First-principles data

We ran r2SCAN on CuCo in No. 51 (under an applied pressure of 20 GPa) and found that its magnetic moment per atom is 0.91 μ_B/atom.

When InFe$_2$Hf in No. 123 is calculated with r²SCAN+SOC, the magnetic moment per atom is 0.71 μ_B/atom.

We ran r2SCAN on Ni$_4$Pd$_4$Fe in No. 12 and found that its magnetic moment per atom is 0.88 μ_B/atom.

We ran PBEsol+SOC on CaFeBi2O6 in R3 and found that its magnetic moment per atom is 0.20 μ_B/atom.

We ran PBEsol on CrRuSb$_2$ in No. 26 (collinear uudd ordering) and found that its magnetic moment per atom is 0.00 μ_B/atom.

When Fe$_7$Mo in No. 187 is calculated with v2-sregTM (remark: doubtful), the magnetic moment per atom is 0.12 μ_B/atom.

We ran PBEsol on SnFeLaBaO$_6$ in No. 7 (ferromagnetic configuration) and found that its magnetic moment per atom is 0.50 μ_B/atom.

We ran PBEsol on Al$_2$NiCo$_4$Ru in No. 166 and found that its magnetic moment per atom is 0.83 μ_B/atom.

We ran PBEsol on RbIrF6 in R-3m (on the lattice of KIrF6) and found that its magnetic moment per atom is 0.25 μ_B/atom.

When UGe$_2$ in No. 65 (+4.5% equibiaxial strain in (100)) is calculated with SOGGA11, the magnetic moment per atom is 0.59 μ_B/atom. As measured, unstrained UGe2 (Cmmm) has a saturation moment per atom of 0.5 μB.

We ran LDA on Co$_2$RhMgC in No. 123 (+2.25% equibiaxial strain in (001)) (remark: doubtful: the smearing may have much effect on the result) and found that its magnetic moment per atom is 0.14 μ_B/atom.

We ran LDA on CsRbCdNiF6 in F-43m (spins ferromagnetic) and found that its magnetic moment per atom is 0.20 μ_B/atom.

When Pt$_2$VSSe$_5$ in No. 8 is calculated with HSE06+D3(BJ), the magnetic moment per atom is 0.11 μ_B/atom.

When Ga$_2$Ni$_3$Mn in No. 164 (↑↑↓) is calculated with r2SCAN, the magnetic moment per atom is 0.25 μ_B/atom.

When C$_8$H$_{24}$N$_6$NiO$_4$ in No. 2 is calculated with mBEEF, the magnetic moment per atom is 0.05 μ_B/atom.

We ran r2SCAN on Mn$_2$GdSi$_2$ in No. 139 and found that its magnetic moment per atom is 2.37 μ_B/atom. In experiments on it, the saturation moment per atom is 0.874 μB (ThCr2Si2 type, powder, 4.2 K, at 20 kOe, Faraday method).